| compound | symmetry | case | theory | remark | result |
|---|---|---|---|---|---|
| monoclinic LaY₅As₆ | C2/m | - | MS2 | doubtful: it includes the strain energy of another functional's geometry | energy of formation -1.65 eV/atom |
| tetragonal ScAsTe | P4/nmm | neutral As_Sc center, 24-atom supercell | r2SCAN | - | mean outward shift of the defect site's first shell of neighbours 0.038 Å; largest shift of a host atom 0.138 Å |
| orthorhombic LaScCo₂GeSi | Imm2 | - | r2SCAN | - | density 6.045 g/cm³; mean distance to the nearest neighbour 2.492 Å; lattice constant a 5.461 Å; lattice constant b 5.484 Å; lattice constant c 14.77 Å; mean distance from La to its 8 nearest neighbours 3.071 Å |
| rhombohedral Na₃LaCl₆(101̄0) slab | R3̄ | slab thickness = 8.1 Å | HSE12s | - | theoretical band gap 5.89 eV |
| SrMg₂Ir₂ | - | film with its surfaces parallel to the (100) planes, thickness: approx. 11 Å, indexing: ordered cell | TASK | - | work function 3.36 eV |
| YFe₄Sn₆ | - | film with its surfaces parallel to the (001) planes, ~9 Å thick, indexed on the ordered crystal's axes, outermost Sn replaced by Ge | r2SCAN | - | net moment 0.82 μB/atom |
| monoclinic Mo₃VS₄Te₄ | Pm | Cl_Te center (site 3 of 4), on 1 of 8 sublattice sites | BEEF-vdW | doubtful: it includes the strain energy of another functional's geometry | substitution energy -0.17 eV |
| trigonal RuRh₂ | P3̄m1 | neutral Hᵢ center, Ru-rich case, periodic cell with 27 atoms | WC | doubtful: it includes the strain energy of another functional's geometry | defect formation energy -0.11 eV |